{"formula": "gas-phase dissociative electron attachment e⁻ + Al(SiMe3)Cl2 → AlCl2 + SiMe3⁻", "xc": "PBE0-D3(BJ)//ωB97X-D3(BJ)", "remark": "not checked against measurements", "thermochemical threshold at 0 K [eV]": 2.27}
{"formula": "unsupported (100) nanosheet comprising 6 cationic layers of orthorhombic Pbcn-Hf0.5Zr0.5O2", "case": "1 H2O adsorbed on each side of the slab per 30 Å² cell, Hf and Zr on alternating planes, indexed to a 4.9 × 5.7 × 5.2 Å bulk cell", "xc": "r²SCAN+rVV10", "remark": "not checked against measurements", "E − E_ref (ref.: bulk monoclinic P21/c with isolated H2O at 0 K) [meV per cation]": 458.2, "energy of the parent bulk crystal relative to the bulk monoclinic (P21/c) phase [meV per cation]": 131.9}
{"formula": "InGaZnO4 (amorphous, low density, 5.24 g/cm³)", "case": "O atom (bonded to 1 Ga and 2 Zn; 2.87 Å from the defect) at interstitial H (charge -1; as H on metal; nearest metals Zn at 1.6 Å, Zn at 1.8 Å, Zn at 3.3 Å, Ga at 3.4 Å and Ga at 3.7 Å)", "xc": "r²SCAN", "remark": "not checked against measurements; a learned potential made the glass; usually not the lowest form at this charge; without the cell's charged background, about 0.2 eV higher per unit of positive charge; with the core hole its sign may differ", "O 1s XPS binding energy shift (initial-state approximation) referenced to the mean of all O sites in the defect-free film [eV]": -0.10, "initial-state O 1s core-level binding energy shift relative to the same atom in the defect-free structure [eV]": 0.08}
{"formula": "GaAs(110)–HfO2 interface structure", "case": "As atom (bonded to 3 Ga at 2.47 to 2.48 Å and 1 Hf at 3.28 Å; 0.7 Å into the GaAs from the interface) in a stack", "xc": "HSE06", "remark": "one small model of the interface", "q_IAO(As) in the ground state [e]": -0.31}